Simulation summary

compound; space group; case; theory; E_form [eV]
La6Cu2C; P21/c; neutral C vacancy, C-rich; r2SCAN meta-GGA; 0.60
Co3 Er1 Si2; No. 74; neutral silicon vacancy defect (VSi), silicon-rich environment; r2SCAN meta-GGA; 3.59
B19 MoIr; Pmma; neutral Ir vacancy, Ir-rich; r2SCAN meta-GGA; 3.57
columbite MgNb2O6; -; neutral oxygen vacancy defect (VO), 8d (0.1, 0.39, 0.07), O-rich chemical potentials; r2SCAN meta-GGA; 6.03
Ga1 In3 O6; No. 206; neutral oxygen vacancy defect (VO), oxygen-rich environment; r2SCAN meta-GGA; 4.15
Ca1 La5 N6; No. 12; neutral lanthanum vacancy defect (VLa), Wyckoff position 4h (0, 0.16, 0.5), in the La-rich limit; r2SCAN meta-GGA; 7.16
Cu5 O13 Sc5; No. 1; neutral copper vacancy defect (VCu), Wyckoff position 1a at (0.75, 0.02, 0.44), Cu-rich limit; r2SCAN meta-GGA; 1.65
O6 Sc1 Sr2 W1; No. 148; neutral oxygen vacancy defect (VO), oxygen-rich environment; r2SCAN+U; 5.93
Ge2 Pd2 Tb1; No. 139; neutral germanium vacancy defect (VGe), germanium-rich environment; r2SCAN meta-GGA; 1.93
RuIr3O8; Immm; neutral O vacancy, site 4j at 0.5 0 0.31, O-rich; r2SCAN meta-GGA; 3.71
Pt3 Sc2 Si2; No. 55; neutral silicon vacancy defect (VSi), silicon-rich environment; r2SCAN meta-GGA; 2.74
Lu3 O6 Sc1; No. 148; neutral scandium vacancy defect (VSc), Wyckoff position 3a at (0, 0, 0), Sc-rich limit; r2SCAN meta-GGA; 14.31